First-principles data

Q: What does RPBE//r²SCAN+rVV10 give for the reaction Zr(acac)2* + 2 F* → Zr vacancy + ZrF2(acac)2(g) at a top Zr atom (originally bonded to 6 F; already out on the surface, 6.4 Å from its lattice site) on ZrO2(-111) (monoclinic, fluorinated surface, 18.0 F/nm²) (on a reconstructed surface, cell area 1.33 nm²) (remark: not checked against measurements; the last uptake includes an O atom's return to its site; the surface has many rebuilt forms, and lower ones may exist; the surface is metastable, as it has a lower form)?
A: The desorption energy of the etch product is 0.49 eV.